DFT results

| Formula | Case | Functional | Remark | Core-level Cu 2p binding-energy shift (relative to the perfect crystal) [eV] |
|---|---|---|---|---|
| cuprite (dicopper oxide) | hydrogen–vacancy complex (H_i–V_O), charge +1, atom: Cu with 1 H at 1.62 Å and 1 O at 1.90 Å, 1.6 Å from the defect | PBEsol ΔSCF on r2SCAN geometries | such values missed their lab check, which had only other elements; the H fills the vacancy | 0.98 |